Computed values

The 193Ir Mössbauer spectrum of lithium gadolinium iridium oxide (LiGd2IrO6) (space group #14) was studied in r2SCAN meta-GGA, where its electric quadrupole splitting at the iridium nucleus equals 3.56 mm/s, its principal EFG component V_zz at the Ir site equals 22.7 ×10²¹ V/m² and its Ir-site field-gradient asymmetry parameter equals 0.33.

The 193Ir Mössbauer spectrum of lanthanum iridium germanide (La5Ir2Ge5) (space group #12) was studied in r2SCAN meta-GGA, where its electric quadrupole splitting at the iridium nucleus equals 5.90 mm/s, its principal EFG component V_zz at the Ir site equals 37.8 ×10²¹ V/m² and its Ir-site field-gradient asymmetry parameter equals 0.27.

Within r2SCAN meta-GGA, the 193Ir Mössbauer spectrum of Ir2AgSn4 (space group R-3m) is found to have an electric quadrupole splitting at the iridium nucleus of -0.83 mm/s, a principal EFG component V_zz at the Ir site of -5.39 ×10²¹ V/m² and an Ir-site field-gradient asymmetry parameter of 0.00.

The 193Ir Mössbauer spectrum of IrZn2 intermetallic (space group #62) was studied in r2SCAN meta-GGA, where its electric quadrupole splitting at the iridium nucleus equals -0.99 mm/s, its principal EFG component V_zz at the Ir site equals -5.75 ×10²¹ V/m² and its Ir-site field-gradient asymmetry parameter equals 0.86.

Within r2SCAN+rVV10, the 193Ir Mössbauer spectrum of Y8IrGe3Te4 (space group R-3m) is found to have an electric quadrupole splitting at the iridium nucleus of -0.37 mm/s, a principal EFG component V_zz at the Ir site of -2.39 ×10²¹ V/m² and an Ir-site field-gradient asymmetry parameter of 0.00.

The 193Ir Mössbauer spectrum of Ir2Zn5 (space group C2/c) was studied in r2SCAN meta-GGA, where its electric quadrupole splitting at the iridium nucleus equals -1.73 mm/s, its principal EFG component V_zz at the Ir site equals -9.84 ×10²¹ V/m² and its Ir-site field-gradient asymmetry parameter equals 0.96.

The 193Ir Mössbauer spectrum of La8RuIr2Pt (space group P2/m) was studied in r2SCAN meta-GGA, where its electric quadrupole splitting at the iridium nucleus equals -2.63 mm/s, its principal EFG component V_zz at the Ir site equals -15.3 ×10²¹ V/m² and its Ir-site field-gradient asymmetry parameter equals 0.85.

The 193Ir Mössbauer spectrum of CaIr4Ge6 (space group I-42m) was studied in r2SCAN meta-GGA, where its electric quadrupole splitting at the iridium nucleus equals 1.50 mm/s, its principal EFG component V_zz at the Ir site equals 9.67 ×10²¹ V/m² and its Ir-site field-gradient asymmetry parameter equals 0.17.

Within r2SCAN meta-GGA, the 197Au Mössbauer spectrum of CaAu2Zn6 intermetallic (space group #123) is found to have an electric quadrupole splitting at the gold nucleus of -1.88 mm/s, a principal EFG component V_zz at the Au site of -17.8 ×10²¹ V/m² and an Au-site field-gradient asymmetry parameter of 0.00.

The 197Au Mössbauer spectrum of lanthanum gold zinc germanide (La3Au2Zn2Ge4) (space group #71) was studied in r2SCAN meta-GGA, where its electric quadrupole splitting at the gold nucleus equals 2.83 mm/s, its principal EFG component V_zz at the Au site equals 26.4 ×10²¹ V/m² and its Au-site field-gradient asymmetry parameter equals 0.28.

Within r2SCAN meta-GGA, the 193Ir Mössbauer spectrum of Mg4Rh5Ir intermetallic (space group #123) is found to have an electric quadrupole splitting at the iridium nucleus of -1.97 mm/s, a principal EFG component V_zz at the Ir site of -12.8 ×10²¹ V/m² and an Ir-site field-gradient asymmetry parameter of 0.00.

Within r2SCAN meta-GGA, the 193Ir Mössbauer spectrum of Sc5Ir2Sn4 intermetallic (space group #55) is found to have an electric quadrupole splitting at the iridium nucleus of 4.10 mm/s, a principal EFG component V_zz at the Ir site of 26.4 ×10²¹ V/m² and an Ir-site field-gradient asymmetry parameter of 0.17.

The 197Au Mössbauer spectrum of BaAuInAl2 intermetallic (space group #107) was studied in r2SCAN meta-GGA, where its electric quadrupole splitting at the gold nucleus equals 0.41 mm/s, its principal EFG component V_zz at the Au site equals 3.85 ×10²¹ V/m² and its Au-site field-gradient asymmetry parameter equals 0.00.

Within r2SCAN meta-GGA, the 193Ir Mössbauer spectrum of La2IrAu3Ga4 intermetallic (space group #115) is found to have an electric quadrupole splitting at the iridium nucleus of -1.35 mm/s, a principal EFG component V_zz at the Ir site of -8.73 ×10²¹ V/m² and an Ir-site field-gradient asymmetry parameter of 0.00.

The 193Ir Mössbauer spectrum of NbIr2Zn intermetallic (space group #139) was studied in r2SCAN meta-GGA, where its electric quadrupole splitting at the iridium nucleus equals 1.61 mm/s, its principal EFG component V_zz at the Ir site equals 10.4 ×10²¹ V/m² and its Ir-site field-gradient asymmetry parameter equals 0.00.

The 197Au Mössbauer spectrum of LaYAu2Ga2 intermetallic (space group #164) was studied in r2SCAN meta-GGA, where its electric quadrupole splitting at the gold nucleus equals 3.14 mm/s, its principal EFG component V_zz at the Au site equals 29.6 ×10²¹ V/m² and its Au-site field-gradient asymmetry parameter equals 0.00.

Within r2SCAN meta-GGA, the 193Ir Mössbauer spectrum of SnIn2Pt2IrY3 (space group #38) is found to have an electric quadrupole splitting at the iridium nucleus of 2.77 mm/s, a principal EFG component V_zz at the Ir site of 17.9 ×10²¹ V/m² and an Ir-site field-gradient asymmetry parameter of 0.03.

The 197Au Mössbauer spectrum of La4Ag3Au intermetallic (space group #6) was studied in r2SCAN meta-GGA, where its electric quadrupole splitting at the gold nucleus equals -1.74 mm/s, its principal EFG component V_zz at the Au site equals -15.9 ×10²¹ V/m² and its Au-site field-gradient asymmetry parameter equals 0.45.

The 193Ir Mössbauer spectrum of Zn2Ir2Co2TaTi (space group #115) was studied in r2SCAN meta-GGA, where its electric quadrupole splitting at the iridium nucleus equals 0.19 mm/s, its principal EFG component V_zz at the Ir site equals 1.08 ×10²¹ V/m² and its Ir-site field-gradient asymmetry parameter equals 0.83.

Within r2SCAN meta-GGA, the 197Au Mössbauer spectrum of Ti3AuC (space group P21/m) is found to have an electric quadrupole splitting at the gold nucleus of -1.89 mm/s, a principal EFG component V_zz at the Au site of -17.1 ×10²¹ V/m² and an Au-site field-gradient asymmetry parameter of 0.49.

Within r2SCAN meta-GGA, the 197Au Mössbauer spectrum of Pd4Au2Bi3 intermetallic (space group #12) is found to have an electric quadrupole splitting at the gold nucleus of 1.41 mm/s, a principal EFG component V_zz at the Au site of 12.3 ×10²¹ V/m² and an Au-site field-gradient asymmetry parameter of 0.68.

The 197Au Mössbauer spectrum of AuGaTe2 (space group Ibam) was studied in r2SCAN+rVV10, where its electric quadrupole splitting at the gold nucleus equals -4.36 mm/s, its principal EFG component V_zz at the Au site equals -41.1 ×10²¹ V/m² and its Au-site field-gradient asymmetry parameter equals 0.01.

Within r2SCAN meta-GGA, the 197Au Mössbauer spectrum of Ta2Au intermetallic (space group #69) is found to have an electric quadrupole splitting at the gold nucleus of -2.92 mm/s, a principal EFG component V_zz at the Au site of -26.7 ×10²¹ V/m² and an Au-site field-gradient asymmetry parameter of 0.46.

Within r2SCAN meta-GGA, the 197Au Mössbauer spectrum of Mn4Pd15Au intermetallic (space group #123) is found to have an electric quadrupole splitting at the gold nucleus of 0.18 mm/s, a principal EFG component V_zz at the Au site of 1.70 ×10²¹ V/m² and an Au-site field-gradient asymmetry parameter of 0.00.